## CH3CC* → CH2CC* + H* on the Al-terminated NiAl(100) surface
rev-vdW-DF2 results
remark: this method missed its lab check
activation barrier from the adsorbed reactant: 1.20 eV